NbTe2 (space group P63/mmc) was studied in DFT (r2SCAN), where its electronic DOS in a window of about ±0.4 eV centered on the Fermi energy equals 0.636 states/eV per atom. Within DFT (r2SCAN), S on the Se site (SSe) (site 5 of 7) in ScY4Se7 (space group Cm) (1 out of 21) is found to have an electronic DOS in a window of about ±0.4 eV centered on the Fermi energy of 0.218 states/eV per atom.